First-principles data

When AcAlO3 (Pm-3m) is calculated with r2SCAN meta-GGA, the heat of formation is -3.60 eV/atom.

When LaLuAl4 (F-43m) is calculated with r²SCAN+rVV10, the heat of formation is -0.49 eV/atom.